Relaxed structures from a DFT study of interstitial Al in MgZnO2 (Pmc21)

They can include metastable forms and reference structures, such as a clean host or a free molecule. Learned potentials proposed many of the starting structures, and made any amorphous part.

A periodic cell (AlMg40O80Zn40, charge +2, atomic moments summing to 0.5 μB), relaxed in r2SCAN:
161
Lattice="13.0582 0 0 6.5291 5.614 -10.3053 6.5291 11.228 5.1527" pbc="T T T"
Mg 6.554 4.651 -7.827
Mg 16.301 4.659 -7.783
Zn 8.182 7.49 -7.774
Zn 17.959 7.496 -7.751
Mg 9.788 10.259 -7.757
Mg 19.589 10.282 -7.75
Mg 9.79 4.665 -7.732
Mg 13.036 4.678 -7.708
Zn 11.415 7.486 -7.72
Zn 14.669 7.479 -7.738
Mg 13.055 10.176 -7.652
Mg 16.321 10.263 -7.741
O 6.542 6.51 -7.231
O 16.32 6.52 -7.212
O 17.959 9.372 -7.187
O 21.219 9.364 -7.184
O 19.582 12.166 -7.189
O 9.783 6.53 -7.134
O 13.045 6.546 -7.112
O 14.716 9.346 -7.116
O 11.386 9.363 -7.094
O 13.092 12.103 -7.133
O 16.337 12.132 -7.122
O 22.81 12.125 -7.095
Mg 16.289 6.547 -5.255
Mg 6.54 6.557 -5.273
Zn 14.667 3.744 -5.163
Zn 4.911 3.777 -5.227
Zn 8.147 3.757 -5.17
Mg 9.795 6.558 -5.173
Zn 8.163 9.34 -5.22
Zn 17.948 9.379 -5.209
Mg 19.573 12.241 -5.239
Zn 14.759 14.936 -5.154
Zn 11.413 3.746 -5.139
Mg 13.047 6.571 -5.145
Zn 11.388 9.343 -5.105
Zn 14.702 9.341 -5.135
Mg 13.102 12.129 -5.121
Mg 22.79 12.128 -5.104
Mg 16.345 12.165 -5.148
Zn 17.96 14.974 -5.131
Zn 21.155 14.963 -5.12
Zn 24.469 14.955 -4.977
O 17.951 7.451 -4.722
O 19.599 10.354 -4.702
O 11.422 13.055 -4.672
O 13.062 15.926 -4.718
O 22.848 15.935 -4.656
O 6.52 4.735 -4.56
O 9.774 4.696 -4.551
O 13.049 4.695 -4.551
O 16.326 4.692 -4.607
O 8.138 7.468 -4.593
O 14.7 7.456 -4.568
O 14.707 13.072 -4.567
O 17.957 13.09 -4.553
O 21.195 13.089 -4.551
O 16.323 15.94 -4.557
O 11.409 7.461 -4.548
O 9.745 10.274 -4.481
O 13.053 10.274 -4.539
O 16.332 10.3 -4.546
O 19.571 15.946 -4.527
Zn 17.806 7.429 -2.812
Mg 19.584 10.448 -2.793
Zn 8.212 7.446 -2.655
Zn 4.908 1.917 -2.602
Zn 8.114 1.946 -2.578
Zn 11.414 1.93 -2.568
Zn 14.71 1.91 -2.59
Mg 6.507 4.731 -2.586
Mg 9.786 4.673 -2.58
Mg 13.056 4.684 -2.576
Mg 16.317 4.659 -2.63
Zn 11.431 7.49 -2.57
Zn 14.671 7.492 -2.589
Mg 13.056 10.252 -2.568
Mg 16.344 10.267 -2.579
Zn 11.418 13.053 -2.593
Zn 14.707 13.082 -2.563
Zn 17.931 13.12 -2.559
Zn 21.199 13.124 -2.557
Mg 9.743 10.25 -2.52
O 18.036 9.354 -2.195
O 11.432 14.973 -2.115
O 4.899 3.8 -2.003
O 8.124 3.827 -1.986
O 11.419 3.798 -1.986
O 14.697 3.784 -2.011
O 16.318 6.532 -2.001
O 9.779 6.553 -1.97
O 13.059 6.557 -1.962
O 11.398 9.375 -1.973
O 14.716 9.375 -1.972
O 9.774 12.139 -1.988
O 13.053 12.136 -2.002
O 14.679 14.974 -2.02
O 17.939 14.987 -1.978
O 21.214 15 -2.008
O 8 9.365 -1.899
O 16.328 12.118 -1.942
O 19.573 12.171 -1.949
O 6.479 6.655 -1.844
Zn 6.283 8.559 -1.05
Mg 3.267 0.972 -0.007
Mg 6.513 0.968 -0.001
Mg 9.79 1.026 0.028
Mg 13.068 1.036 -0.003
Zn 4.868 3.709 -0.023
Zn 8.17 3.736 -0.002
Zn 11.435 3.794 0.005
Zn 14.716 3.794 -0.026
Mg 9.798 6.579 -0.005
Mg 13.075 6.595 0.009
Mg 16.352 6.614 -0.045
Zn 11.48 9.374 0.004
Zn 14.693 9.369 -0.003
Mg 9.807 12.242 -0.012
Mg 13.061 12.208 -0.021
Mg 16.322 12.191 0.023
Mg 19.559 12.168 0.015
Mg 6.544 6.396 0.197
Zn 8.305 9.397 0.193
O 18.034 7.679 0.508
O 1.655 1.907 0.553
O 4.886 1.86 0.599
O 8.14 1.869 0.586
O 11.431 1.903 0.568
O 9.774 4.721 0.595
O 13.08 4.725 0.584
O 3.306 4.764 0.587
O 8.119 7.49 0.586
O 11.421 7.5 0.576
O 14.739 7.504 0.579
O 13.097 10.341 0.605
O 9.855 10.377 0.633
O 11.44 13.136 0.552
O 14.691 13.098 0.584
O 17.948 13.079 0.602
O 21.199 13.067 0.572
O 6.506 4.584 0.689
O 19.441 10.204 0.656
O 16.396 10.288 0.717
Al 17.879 9.39 0.966
Zn 8.205 7.464 2.613
Zn 11.413 7.501 2.563
Zn 14.675 7.501 2.56
Mg 9.851 10.323 2.618
Mg 13.033 10.301 2.579
O 17.921 9.368 2.793
Mg 6.616 10.34 2.802
Mg 16.178 10.391 2.774
Zn 4.891 7.355 2.886
O 8.221 9.358 3.133
O 11.436 9.369 3.181
O 14.632 9.363 3.193
O 9.807 12.19 3.173
O 13.048 12.171 3.175
O 16.294 12.247 3.21
O 19.586 12.211 3.176

A periodic cell (AlMg16O32Zn16, charge +3), relaxed in r2SCAN with forces of up to 0.22 eV/Å left:
65
Lattice="-6.5291 5.614 5.1527 -6.5291 5.614 -5.1527 -6.5291 -5.614 5.1527" pbc="T T T"
Mg -6.454 4.882 -2.901
O -8.067 3.741 -2.525
O -5.077 3.776 -1.94
O -9.786 6.51 -1.936
Zn -6.921 3.07 -1.115
Mg -9.792 1.013 0.036
Mg -9.786 6.527 0.032
Mg -13.015 6.555 -0.032
Zn -11.27 9.311 0.011
Mg -3.281 1.036 0.067
Zn -11.408 3.79 0.064
Mg -6.55 0.858 0.219
Zn -4.827 3.783 0.177
O -13.051 10.377 0.253
O -6.751 4.521 0.396
O -8.133 2.105 0.513
O -11.41 1.918 0.628
O -4.955 1.899 0.618
O -11.421 7.467 0.617
O -13.033 4.747 0.681
O -9.725 4.671 0.772
Al -8.228 3.801 1.035
Zn -14.858 7.322 2.364
Mg -3.284 -0.935 2.549
Mg -9.849 -0.972 2.643
Zn -4.863 1.85 2.613
Zn -11.479 1.97 2.6
Mg -16.344 4.673 2.621
Zn -11.401 7.482 2.57
Mg -6.544 -1.029 2.662
Zn -14.709 1.935 2.652
Mg -13.11 4.744 2.657
O -8.176 3.746 2.827
Zn -8.19 1.735 2.862
Mg -9.914 4.755 2.85
O -6.513 0.889 3.145
O -4.859 -1.85 3.234
O -9.878 0.925 3.163
O -13.07 0.956 3.161
O -4.874 3.717 3.185
O -14.716 3.814 3.224
O -11.516 3.809 3.248
O -16.368 6.542 3.216
O -8.216 -1.839 3.251
Mg -6.513 4.701 3.272
O -9.817 6.627 3.259
O -13.147 6.715 3.324
Mg -6.548 -4.439 5.133
Mg -13.121 0.899 5.139
Mg -9.892 0.948 5.12
Zn -8.144 -1.815 5.227
Zn -14.726 3.718 5.197
Zn -11.522 3.685 5.218
Zn -8.216 3.743 5.524
O -8.186 1.815 5.556
O -9.864 4.723 5.673
O -8.19 -3.69 5.821
O -9.799 -0.868 5.804
O -14.717 1.838 5.759
O -11.493 1.808 5.765
O -16.32 4.751 5.829
O -13.112 4.634 5.858
Zn -14.72 1.921 7.726
Zn -11.46 1.896 7.74
O -13.097 1.005 8.339

A periodic cell (AlMg16O32Zn16, charge +3), relaxed in r2SCAN with forces of up to 0.18 eV/Å left:
65
Lattice="-6.5291 5.614 5.1527 -6.5291 5.614 -5.1527 -6.5291 -5.614 5.1527" pbc="T T T"
Mg -6.477 4.864 -2.894
O -8.061 3.737 -2.448
O -9.782 6.502 -1.959
O -5.088 3.77 -1.918
Zn -6.886 3.041 -1.085
Mg -9.791 1.009 0.012
Zn -11.422 3.772 0.049
Mg -9.793 6.531 0.008
Zn -11.31 9.337 -0.033
Mg -3.275 1.026 0.054
Mg -6.548 0.836 0.21
Zn -4.798 3.773 0.184
O -13.036 10.372 0.271
O -8.12 2.109 0.478
O -11.414 1.903 0.612
O -4.958 1.888 0.601
O -6.712 4.55 0.571
O -11.421 7.481 0.594
O -13.035 4.747 0.664
O -9.734 4.671 0.754
Al -8.25 3.788 1.024
Zn -14.843 7.363 2.343
Mg -3.266 -0.95 2.539
Zn -11.4 7.481 2.545
Mg -9.863 -0.973 2.625
Zn -4.857 1.838 2.603
Zn -14.704 1.924 2.627
Zn -11.499 1.953 2.586
Mg -16.315 4.676 2.612
Mg -13.11 4.74 2.64
Mg -6.544 -1.033 2.652
O -8.205 3.739 2.829
Mg -9.936 4.761 2.826
Zn -8.197 1.733 2.888
Mg -6.478 4.717 2.961
O -6.515 0.888 3.131
O -4.858 3.717 3.14
O -8.224 -1.837 3.23
O -4.857 -1.844 3.222
O -13.08 0.937 3.174
O -9.887 0.921 3.153
O -14.704 3.798 3.213
O -11.522 3.796 3.233
O -16.348 6.548 3.191
O -9.819 6.627 3.245
O -13.138 6.702 3.307
Mg -6.539 -4.49 5.092
Mg -13.116 0.907 5.149
Mg -9.885 0.948 5.114
Mg -6.485 0.944 5.112
Zn -8.135 -1.834 5.205
Zn -14.734 3.713 5.187
Zn -11.512 3.685 5.205
Zn -8.188 3.773 5.394
O -8.182 1.842 5.528
O -14.724 1.834 5.746
O -9.846 4.711 5.665
O -8.173 -3.709 5.794
O -9.777 -0.869 5.795
O -11.483 1.81 5.756
O -13.111 4.618 5.85
O -16.328 4.748 5.809
Zn -14.724 1.923 7.711
Zn -11.44 1.908 7.728
O -13.087 1.009 8.299

A periodic cell (AlMg16O32Zn16, charge +3), relaxed in HSE06:
65
Lattice="-6.5291 5.614 5.1527 -6.5291 5.614 -5.1527 -6.5291 -5.614 5.1527" pbc="T T T"
Mg -6.554 4.719 -2.579
Mg -9.761 4.588 -2.524
O -8.061 3.588 -1.901
O -5.048 3.589 -1.903
O -9.752 6.455 -1.943
Mg -6.552 2.32 -1.127
Mg -9.734 0.932 0.024
Mg -3.373 0.934 0.021
Zn -11.423 3.669 0.048
Mg -9.695 6.502 0.016
Zn -11.439 9.482 0.003
Mg -13.083 0.977 0.053
Zn -8.257 3.766 0.192
Zn -4.852 3.766 0.195
O -11.376 7.487 0.326
O -7.918 1.759 0.379
O -5.191 1.759 0.371
Mg -13.083 6.545 0.449
O -13.082 4.614 0.537
O -11.387 1.811 0.631
O -6.555 4.641 0.603
O -13.083 10.312 0.631
O -9.838 4.671 0.68
Al -6.552 0.861 1.055
Zn -14.961 7.461 2.308
Zn -11.204 7.463 2.305
Mg -9.876 -1.027 2.629
Zn -14.691 1.881 2.603
Zn -11.476 1.879 2.602
Mg -16.307 4.636 2.65
Mg -13.082 4.634 2.571
Mg -9.859 4.636 2.649
Mg -6.554 4.667 2.596
O -13.081 6.639 2.566
Mg -6.553 -1.144 2.839
O -6.552 0.908 2.856
Zn -8.286 1.868 3.129
Zn -4.822 1.867 3.145
O -8.26 -1.923 3.23
O -4.847 -1.924 3.23
O -9.883 0.841 3.208
O -13.084 0.917 3.216
O -11.483 3.748 3.241
O -14.682 3.75 3.241
O -8.189 3.76 3.155
O -4.919 3.76 3.155
O -16.345 6.507 3.193
O -9.819 6.508 3.19
Zn -8.214 -1.942 5.202
Mg -13.082 0.947 5.181
Mg -9.939 0.891 5.167
Zn -14.703 3.731 5.221
Zn -11.461 3.733 5.221
Zn -8.197 3.865 5.155
O -8.26 1.873 5.484
O -8.25 -3.801 5.784
O -9.8 -0.941 5.832
O -14.683 1.857 5.801
O -11.481 1.858 5.801
O -16.331 4.685 5.815
O -9.833 4.687 5.814
O -13.082 4.739 5.949
Zn -14.688 1.821 7.78
Zn -11.476 1.82 7.781
O -13.082 0.893 8.393

A periodic cell (AlMg16O32Zn16, charge +2, net moment 1 μB), relaxed in HSE06:
65
Lattice="-6.5291 5.614 5.1527 -6.5291 5.614 -5.1527 -6.5291 -5.614 5.1527" pbc="T T T"
Mg -6.465 4.881 -2.906
O -8.066 3.745 -2.511
O -5.095 3.783 -1.926
O -9.786 6.499 -1.931
Zn -6.931 3.078 -1.102
Mg -9.793 1.011 0.031
Mg -13.013 6.549 -0.018
Mg -9.784 6.53 0.035
Zn -11.305 9.321 0.003
Mg -3.272 1.034 0.064
Zn -11.41 3.782 0.056
Mg -6.533 0.855 0.216
Zn -4.83 3.772 0.19
O -13.049 10.389 0.249
O -8.124 2.103 0.509
O -6.729 4.557 0.524
O -11.412 1.913 0.625
O -4.94 1.885 0.634
O -11.418 7.467 0.615
O -13.035 4.737 0.677
O -9.729 4.673 0.779
Al -8.235 3.793 1.044
Zn -14.838 7.339 2.354
Mg -3.279 -0.939 2.544
Mg -9.857 -0.973 2.638
Zn -4.864 1.848 2.625
Zn -14.717 1.921 2.644
Zn -11.482 1.947 2.6
Mg -16.326 4.674 2.631
Zn -11.414 7.49 2.572
Mg -6.545 -1.024 2.667
Mg -13.115 4.734 2.653
O -8.196 3.751 2.844
Zn -8.189 1.737 2.886
Mg -9.934 4.759 2.854
Mg -6.494 4.72 3.137
O -8.22 -1.837 3.243
O -4.859 -1.846 3.228
O -13.08 0.945 3.173
O -9.879 0.915 3.171
O -6.511 0.885 3.161
O -4.863 3.723 3.177
O -14.712 3.797 3.228
O -11.524 3.793 3.244
O -16.355 6.545 3.209
O -9.825 6.626 3.257
O -13.145 6.697 3.322
Mg -6.544 -4.454 5.12
Mg -9.896 0.939 5.127
Zn -8.151 -1.821 5.221
Mg -13.122 0.906 5.155
Zn -14.729 3.73 5.204
Zn -11.514 3.698 5.217
Zn -8.205 3.756 5.45
O -8.19 1.821 5.538
O -9.855 4.726 5.67
O -8.181 -3.695 5.813
O -9.799 -0.874 5.814
O -14.72 1.848 5.76
O -11.49 1.819 5.762
O -16.329 4.752 5.824
O -13.109 4.638 5.863
Zn -14.729 1.921 7.729
Zn -11.443 1.9 7.737
O -13.091 1.019 8.33

A periodic cell (AlMg16O32Zn16, charge +1), relaxed in HSE06:
65
Lattice="-6.5291 5.614 5.1527 -6.5291 5.614 -5.1527 -6.5291 -5.614 5.1527" pbc="T T T"
Mg -6.393 4.894 -3.008
O -8.051 3.774 -2.877
O -5.061 3.802 -2.012
O -9.767 6.464 -1.921
Zn -7.226 3.358 -1.192
Mg -3.276 1.058 0.024
Mg -12.99 6.498 0.02
Zn -11.284 9.269 0.005
Mg -9.779 0.978 0.076
Mg -6.591 0.987 0.116
Zn -11.309 3.765 0.058
Mg -9.748 6.473 0.062
Zn -5.028 3.761 0.159
O -12.983 10.412 0.173
O -11.403 1.894 0.643
O -13.007 4.653 0.64
O -11.391 7.42 0.634
O -4.921 1.862 0.653
O -9.643 4.619 0.836
O -8.227 1.89 0.919
Al -8.081 3.713 1.054
O -6.579 4.77 1.056
Zn -14.777 7.325 2.343
Mg -3.252 -0.924 2.421
Mg -9.836 -0.993 2.646
Mg -6.503 -1 2.644
Zn -4.864 1.828 2.628
Zn -11.448 1.907 2.625
Mg -16.324 4.642 2.602
Mg -13.087 4.662 2.61
Zn -11.47 7.498 2.611
Zn -14.704 1.879 2.67
Zn -8.186 1.667 2.905
Mg -9.871 4.733 2.888
O -8.163 3.722 2.965
Mg -6.436 4.771 3.074
O -8.179 -1.83 3.23
O -4.796 -1.823 3.21
O -13.065 0.899 3.209
O -9.908 0.858 3.24
O -6.462 0.857 3.237
O -4.818 3.687 3.216
O -14.7 3.767 3.208
O -11.493 3.758 3.215
O -16.318 6.53 3.214
O -13.139 6.564 3.209
O -9.819 6.643 3.22
Mg -6.535 -4.435 5.121
Zn -8.175 -1.838 5.208
Mg -13.091 0.901 5.234
Mg -9.904 0.893 5.166
Zn -11.525 3.734 5.185
Zn -14.699 3.758 5.191
Zn -8.167 3.722 5.3
O -8.183 1.746 5.527
O -9.847 4.739 5.537
O -14.705 1.874 5.743
O -8.178 -3.713 5.83
O -9.864 -0.954 5.784
O -11.46 1.867 5.779
O -16.319 4.712 5.829
O -13.094 4.717 5.826
Zn -14.713 1.924 7.713
Zn -11.4 1.916 7.753
O -13.062 1.111 8.365

A periodic cell (AlMg16O32Zn16, charge +3), relaxed in DD-RSH-CAM:
65
Lattice="-6.5291 5.614 5.1527 -6.5291 5.614 -5.1527 -6.5291 -5.614 5.1527" pbc="T T T"
Mg -6.553 4.72 -2.58
Mg -9.776 4.609 -2.52
O -8.053 3.588 -1.901
O -5.052 3.588 -1.903
O -9.755 6.461 -1.921
Mg -6.553 2.334 -1.143
Mg -9.742 0.922 0.006
Mg -3.365 0.922 0.004
Mg -13.083 0.969 0.05
Mg -9.697 6.496 0.026
Zn -11.441 9.479 0.014
Zn -11.435 3.679 0.051
Zn -8.246 3.769 0.187
Zn -4.859 3.769 0.187
O -7.908 1.757 0.328
O -5.198 1.758 0.324
O -11.385 7.475 0.338
Mg -13.084 6.535 0.537
O -11.386 1.811 0.622
O -13.084 4.618 0.582
O -6.552 4.642 0.625
O -13.084 10.315 0.64
O -9.834 4.665 0.674
Al -6.552 0.868 1.011
Zn -14.962 7.461 2.326
Zn -11.204 7.462 2.325
Mg -9.86 -1.004 2.634
Zn -14.697 1.873 2.599
Zn -11.468 1.875 2.599
Mg -16.316 4.634 2.636
Mg -13.083 4.627 2.597
Mg -9.849 4.633 2.636
Mg -6.554 4.667 2.611
O -13.083 6.646 2.579
Mg -6.553 -1.124 2.785
O -6.553 0.914 2.789
O -8.244 -1.909 3.226
O -4.863 -1.908 3.226
O -9.88 0.849 3.229
O -13.082 0.915 3.214
Zn -8.26 1.855 3.161
Zn -4.848 1.854 3.175
O -14.695 3.751 3.236
O -11.472 3.753 3.236
O -8.189 3.756 3.173
O -4.917 3.757 3.173
O -16.36 6.501 3.181
O -9.805 6.501 3.179
Zn -8.201 -1.936 5.204
Mg -13.082 0.94 5.177
Mg -9.938 0.882 5.176
Zn -14.713 3.729 5.216
Zn -11.452 3.727 5.215
Zn -8.197 3.861 5.166
O -8.253 1.861 5.493
O -8.251 -3.804 5.775
O -9.801 -0.949 5.827
O -14.682 1.854 5.796
O -11.482 1.852 5.797
O -16.331 4.689 5.825
O -9.837 4.688 5.824
O -13.082 4.749 5.915
Zn -14.681 1.826 7.78
Zn -11.484 1.827 7.782
O -13.082 0.891 8.396

A periodic cell (AlMg16O32Zn16, charge +2, net moment 1 μB), relaxed in DD-RSH-CAM:
65
Lattice="-6.5291 5.614 5.1527 -6.5291 5.614 -5.1527 -6.5291 -5.614 5.1527" pbc="T T T"
Mg -6.444 4.894 -2.88
O -8.065 3.741 -2.554
O -5.075 3.776 -1.952
O -9.794 6.515 -1.922
Zn -6.928 3.072 -1.134
Mg -9.798 1.008 0.023
Zn -11.414 3.78 0.047
Mg -13.013 6.536 -0.007
Mg -9.776 6.53 0.033
Zn -11.294 9.31 0.027
Mg -3.283 1.009 0.061
Mg -6.539 0.862 0.193
Zn -4.826 3.774 0.163
O -6.763 4.526 0.331
O -13.047 10.384 0.281
O -8.13 2.108 0.474
O -11.407 1.917 0.63
O -4.946 1.89 0.624
O -11.411 7.45 0.617
O -13.036 4.727 0.688
O -9.713 4.665 0.75
Al -8.213 3.796 0.994
Zn -14.84 7.298 2.369
Mg -9.832 -0.95 2.63
Mg -3.294 -0.924 2.577
Zn -14.733 1.931 2.63
Zn -4.881 1.857 2.621
Zn -11.456 1.959 2.605
Mg -16.35 4.671 2.635
Zn -11.399 7.483 2.574
Mg -6.546 -1.002 2.653
Mg -13.108 4.718 2.656
O -8.17 3.773 2.766
Mg -9.921 4.762 2.786
Zn -8.182 1.778 2.918
O -13.077 0.974 3.14
O -8.211 -1.834 3.233
O -4.876 -1.849 3.221
O -9.866 0.923 3.187
O -6.517 0.891 3.181
O -4.888 3.731 3.2
O -14.719 3.808 3.225
O -11.499 3.81 3.243
O -16.373 6.536 3.208
Mg -6.527 4.71 3.302
O -9.817 6.605 3.257
O -13.141 6.708 3.318
Mg -13.125 0.91 5.114
Mg -9.898 0.931 5.138
Mg -6.547 -4.452 5.161
Zn -8.16 -1.815 5.215
Zn -14.718 3.728 5.207
Zn -11.499 3.707 5.221
O -8.191 1.806 5.552
Zn -8.214 3.747 5.613
O -9.868 4.729 5.732
O -8.198 -3.694 5.803
O -9.806 -0.877 5.823
O -14.711 1.84 5.763
O -11.5 1.812 5.753
O -16.319 4.752 5.824
O -13.105 4.652 5.854
Zn -14.716 1.91 7.744
Zn -11.468 1.885 7.736
O -13.095 1.005 8.376

A periodic cell (AlMg16O32Zn16, charge +1), relaxed in DD-RSH-CAM with forces of up to 0.13 eV/Å left:
65
Lattice="-6.5291 5.614 5.1527 -6.5291 5.614 -5.1527 -6.5291 -5.614 5.1527" pbc="T T T"
Mg -6.402 4.894 -3.005
O -8.05 3.764 -2.887
O -5.066 3.802 -2.019
O -9.762 6.464 -1.921
Zn -7.224 3.361 -1.213
Mg -3.276 1.042 0.026
Mg -12.99 6.494 0.016
Zn -11.288 9.278 0
Mg -9.777 0.983 0.08
Mg -6.586 0.99 0.121
Zn -11.316 3.76 0.057
Mg -9.74 6.472 0.061
Zn -5.01 3.758 0.18
O -12.982 10.404 0.187
O -11.407 1.889 0.64
O -13.007 4.661 0.647
O -11.389 7.418 0.622
O -4.914 1.856 0.656
O -9.645 4.62 0.847
O -8.224 1.909 0.932
Al -8.091 3.724 1.063
O -6.59 4.759 1.056
Zn -14.78 7.314 2.326
Mg -3.248 -0.926 2.432
Mg -9.839 -0.982 2.638
Mg -6.509 -0.987 2.64
Zn -4.864 1.827 2.635
Zn -11.445 1.907 2.626
Mg -16.32 4.647 2.611
Mg -13.086 4.669 2.613
Zn -11.464 7.496 2.602
Zn -14.701 1.881 2.659
Zn -8.186 1.677 2.908
Mg -9.879 4.738 2.88
O -8.171 3.732 2.955
Mg -6.436 4.769 3.062
O -8.183 -1.825 3.221
O -4.806 -1.822 3.2
O -13.065 0.9 3.2
O -9.904 0.857 3.244
O -6.465 0.859 3.244
O -4.816 3.695 3.212
O -14.697 3.77 3.206
O -11.493 3.764 3.216
O -16.32 6.531 3.212
O -13.14 6.575 3.206
O -9.821 6.636 3.229
Mg -6.531 -4.458 5.122
Zn -8.172 -1.838 5.205
Mg -13.096 0.895 5.234
Mg -9.903 0.886 5.16
Zn -11.521 3.735 5.186
Zn -14.696 3.759 5.194
Zn -8.169 3.726 5.318
O -8.185 1.742 5.515
O -9.851 4.735 5.557
O -14.703 1.87 5.748
O -8.174 -3.72 5.814
O -9.855 -0.946 5.798
O -11.461 1.857 5.771
O -16.318 4.715 5.825
O -13.093 4.721 5.825
Zn -14.711 1.918 7.724
Zn -11.407 1.913 7.751
O -13.06 1.099 8.376

A periodic cell (AlMg16O32Zn16, charge +2, atomic moments summing to 0.5 μB), relaxed in r2SCAN with forces of up to 0.16 eV/Å left:
65
Lattice="-6.5291 5.614 5.1527 -6.5291 5.614 -5.1527 -6.5291 -5.614 5.1527" pbc="T T T"
Mg -6.437 4.897 -2.9
O -8.066 3.752 -2.554
O -5.068 3.788 -1.954
O -9.789 6.51 -1.923
Zn -6.927 3.069 -1.126
Mg -9.786 1.012 0.026
Mg -13.008 6.542 -0.016
Mg -9.787 6.533 0.036
Zn -11.279 9.317 0.028
Mg -3.284 1.025 0.066
Zn -11.411 3.786 0.054
Mg -6.543 0.846 0.208
Zn -4.833 3.772 0.164
O -13.046 10.399 0.259
O -6.754 4.543 0.354
O -8.128 2.082 0.48
O -11.396 1.919 0.629
O -4.951 1.885 0.631
O -11.418 7.463 0.62
O -13.031 4.735 0.691
O -9.722 4.672 0.756
Al -8.216 3.783 0.998
Zn -14.836 7.292 2.365
Mg -9.84 -0.964 2.632
Mg -3.294 -0.931 2.571
Zn -14.735 1.93 2.629
Zn -4.871 1.853 2.622
Zn -11.465 1.966 2.601
Mg -16.35 4.668 2.632
Zn -11.407 7.489 2.575
Mg -6.545 -1.024 2.663
Mg -13.114 4.723 2.661
O -8.177 3.765 2.79
Mg -9.922 4.76 2.807
Zn -8.182 1.768 2.91
O -13.079 0.975 3.142
O -4.867 -1.854 3.232
O -8.217 -1.838 3.247
O -9.875 0.923 3.172
O -6.51 0.884 3.165
O -4.887 3.722 3.195
O -14.722 3.8 3.231
O -16.374 6.539 3.212
O -11.51 3.805 3.253
Mg -6.531 4.705 3.293
O -9.82 6.618 3.26
O -13.138 6.687 3.326
Mg -6.545 -4.426 5.145
Mg -13.12 0.908 5.118
Mg -9.896 0.943 5.13
Zn -8.153 -1.803 5.225
Zn -14.727 3.715 5.208
Zn -11.498 3.698 5.229
O -8.184 1.811 5.541
Zn -8.215 3.751 5.576
O -9.868 4.735 5.714
O -8.2 -3.682 5.804
O -9.807 -0.872 5.816
O -14.711 1.832 5.766
O -11.501 1.811 5.758
O -16.312 4.76 5.825
O -13.11 4.627 5.86
Zn -14.724 1.917 7.738
Zn -11.461 1.894 7.733
O -13.097 1.009 8.35
